Simulation summary

Ti4Al3Si4Ge (space group C2) was studied in r²SCAN, where its average bond length from Ge to its 10 closest atoms equals 2.747 Å and its average bond length from Al to its 10 closest atoms equals 2.739 Å.